Calculated properties

We ran TASK on the Ge_Ga substitutional defect near the SiO2/GaN interface, polar-face model (in the GaN, 3.2 Å away from interface 1 with SiO2, gallium face (0001)) (remark: one site in one model; the same calculation in HSE06 missed its lab check) and found that its transition level above valence band of GaN (+1/0) is 2.35 eV.
We ran hybrid DFT (HSE06) on an N vacancy near the interface of pseudomorphic Al0.5Ga0.5N on GaN(0001) (3.5 Å into the Al0.5Ga0.5N from interface 1, the Ga face, (0001), of GaN against Al0.5Ga0.5N, at a site bonded to 2 Al + 2 Ga) (remark: one site in one model; this method missed its lab check) and found that its transition level above valence band of GaN (+3/+1) is 0.63 eV, its transition level below conduction band of GaN (+3/+1) is 2.58 eV, its transition level above valence band of Al0.5Ga0.5N (+3/+1) is 0.92 eV and its transition level below conduction band of Al0.5Ga0.5N (+3/+1) is 3.23 eV.
We ran DFT (r2SCAN) on an N vacancy complexed with H near the interface of coherently strained Al0.25Ga0.75N on GaN(0001) (1.0 Å into the Al0.25Ga0.75N from interface 1, the Ga face, (0001), of GaN against Al0.25Ga0.75N) (remark: one site in one model; the passivant doesn't stay bonded at the defect; the same calculation in HSE06 missed its lab check) and found that its transition level above valence band of GaN (+2/0) is 1.75 eV.
We ran DFT (r2SCAN) on an N vacancy with added H and F near the interface of Si3N4 on the polar faces of GaN (1.2 Å into the amorphous Si3N4 from interface 1, the Ga face, (0001), of GaN against Si3N4) (remark: one site in one model; one charge is only metastable; the glass itself may hold the carrier; the same calculation in HSE06 missed its lab check) and found that its transition level above valence band of GaN (+1/-1) is 3.07 eV.
When a V_O–H complex near the Al2O3/GaN(0001) interface (N-face (000-1) GaN/a-Al2O3 interface 2, 1.1 Å into the Al2O3) is calculated with hybrid DFT (HSE06) (remark: one site in one model; a metastable level; the passivant doesn't stay bonded at the defect; includes a wider rearrangement of the stack; its depth differs with its charge; this method missed its lab check), the transition level above valence band of GaN (+2/+1) is 0.54 eV and the transition level above valence band of GaN (0/-1) is 3.14 eV.
When a near-interface V_Ga-H defect in an Al2SiO5/GaN(0001) stack (in the GaN, 3.5 Å away from interface 1 with Al2SiO5, gallium face (0001)) is calculated with TASK (remark: one site in one model; a metastable level in HSE06; the same calculation in HSE06 missed its lab check), the transition level above valence band of GaN (0/-1) is 0.78 eV.